First-principles data

Compound & Space group & System & Functional & Remark & Result \\
\hline
ScFe$_6$Ge$_4$ & No. 166 & - & PET-OMat-S (machine-learned potential) & not the ground state; without LO-TO splitting & highest zone-center phonon 314 cm-1 \\
A15 Cr$_3$Rh & No. 223 & point defect Ni$_{Rh}$, site fraction 1/8 & r2SCAN+rVV10 & - & density of states within about 0.4 eV of the Fermi level 1.324 states/eV per atom \\
In$_4$Hf$_2$SnO$_{12}$ & No. 1 & - & DFT (PBEsol) & - & volume 12.2 Å³/atom \\
Co$_3$Si & No. 194 & - & PBEsol+DMFT & - & largest lasting moment of a d shell in the paramagnet 0.274 μB; largest instantaneous moment of a d shell 1.435 μB \\
NbMo$_2$SSe$_5$ & - & point defect S$_{Se}^{0}$ (site 2 of 5) in a sheet, 27 atoms per supercell & rMS-RPBEl & - & density of states within about 0.4 eV of the Fermi level 0.353 states/eV per atom \\
Mg$_3$Gd$_2$Ni$_2$ & No. 65 & - & HSE06 hybrid DFT & doubtful: it includes the strain energy of another functional's geometry & formation energy -0.22 eV/atom \\
Ti2Ga3 & P4/m & (110) surface, 8.8 Å film & PET-OMat-S (machine-learned potential) & - & surface energy 1.84 J/m2 \\
Hf6Zn5CoN2 & Cm & close pair & DFT (PBEsol) & - & interaction energy of the pair (negative for attraction) 0.018 eV \\
Ba3Ru2BiO9 & P-3m1 & neutral Ru vacancy, 30-atom cell, from the pure elements & r2SCAN meta-GGA & - & formation energy 3.85 eV \\
Ag2In & Cmcm & - & r2SCAN meta-GGA & - & lattice constant a 8.961 Å; lattice constant b 5.254 Å; lattice constant c 4.822 Å; density 9.671 g/cm³; mean distance to the nearest neighbour 2.930 Å; shortest distance between two atoms 2.920 Å \\
Sr$_3$MnFeO$_7$ & No. 107 & - & r2SCAN meta-GGA & - & density of states within about 0.4 eV of the Fermi level 0.107 states/eV per atom; largest spin moment on one atom 3.081 μB \\
Ga$_2$Al$_3$P$_3$Sb$_2$ & No. 44 & (010) facet, d$_{slab}$ = 10.1 Å & HSEsol & - & electron affinity 4.32 eV \\
VCl3 & R-3 & - & r2SCAN meta-GGA & - & magnetic moment 0.50 μB/atom \\
Ta$_2$CoAl$_3$ & No. 166 & - & r2SCAN meta-GGA & - & volume 14.5 Å³/atom \\
ordered In$_{0.5}$Al$_{0.5}$O & No. 166 & - & HSE12s & - & calculated gap between filled and empty levels 0.037 eV \\
ordered Mo$_{0.75}$W$_{0.25}$Pt$_2$ & No. 71 & - & PET-OMat-S (machine-learned potential) & - & transverse speed of sound in a polycrystal 2.143 km/s; elastic Debye temperature 287.5 K \\
LaPtAl & Pnma & (001) surface, 11.7 Å film & PET-OMAD-S (machine-learned potential) & - & surface energy 1.29 J/m2 \\
SrSnS2 & P21/m & (100) surface, 4.2 Å film & HISS & - & calculated smallest direct gap 3.017 eV \\
Ca$_2$Zn$_2$In & No. 127 & point defect Al$_{In}$, site fraction 1/6 & DFT-LDA & - & density of states within about 0.4 eV of the Fermi level 0.607 states/eV per atom \\
Cd$_4$Zn$_2$S$_5$Te & No. 1 & point defect Sb$_{S}$ (site 5 of 5), site fraction 1/10 & DFT-LDA & - & calculated gap between filled and empty levels 0.000 eV \\
La$_{12}$Y$_3$Sc & No. 123 & point defect Y$_{La}^{0}$ (site 3 of 5), 32 atoms per supercell & r2SCAN meta-GGA & - & density of states within about 0.4 eV of the Fermi level 1.433 states/eV per atom \\
KMgAgSe$_2$ & No. 67 & point defect Ag$_{Mg}^{0}$, 30 atoms per supercell & r2SCAN meta-GGA & - & mean outward shift of the defect site's first shell of neighbours 0.107 Å; largest shift of a host atom 0.162 Å \\
SSeTe6Zn8 & Pmm2, orthorhombic & neutral tellurium self-interstitial, 32-atom cell & HSE06 hybrid DFT & - & calculated widest gap near the Fermi level 2.177 eV; calculated gap between filled and empty levels 2.177 eV \\
KICl$_2$ & No. 15 & point defect Va$_{Cl}^{0}$, 32 atoms per supercell & DFT (PBEsol) & - & largest shift of a host atom 0.601 Å \\
Zn4SnGeO8 & I-4m2 & Sb substituting for Zn, 1 in 8 & HSE06 hybrid DFT & - & calculated widest gap near the Fermi level 1.135 eV; calculated gap between filled and empty levels 0.000 eV \\
Mn$_6$Al$_{11}$Tl & No. 12 & near pair & r2SCAN meta-GGA & not the ground state & density of states within about 0.4 eV of the Fermi level 0.475 states/eV per atom; spin polarisation near the Fermi level -26.14 %; net spin moment of the cell 30.61 μB; largest spin moment on one atom 3.029 μB; interaction energy of the pair (negative for attraction) -0.144 eV \\
ordered Sn$_{0.5}$Ge$_{0.4}$Si$_{0.1}$ & No. 5 & - & BEEF-vdW & - & density of states within about 0.4 eV of the Fermi level 0.097 states/eV per atom \\
CuO$_2$Br & - & (11$\bar{2}$0) surface slab, ~9 Å thick, indexed on the ordered crystal's axes & DFT (PBEsol) & - & magnetic moment 0.02 μB/atom \\
La$_3$CBi & No. 221 & - & SOGGA & - & bulk modulus 67 GPa \\
NbMo$_4$ & No. 87 & (100) facet, d$_{slab}$ = 7.1 Å & r2SCAN meta-GGA & - & calculated band gap 0.00 eV \\
BiSb$_2$GaSe$_6$ & - & point defect Cd$_{Ga}$ in a sheet, site fraction 1/4 & DFT (PBEsol) & doubtful & net spin moment of the cell 0.355 μB; largest spin moment on one atom 0.033 μB \\
ordered ScP$_{0.5}$As$_{0.5}$ & No. 166 & point defect Va$_{As}^{0}$, 28 atoms per supercell & r2SCAN+D3(BJ) & - & density of states within about 0.4 eV of the Fermi level 0.233 states/eV per atom \\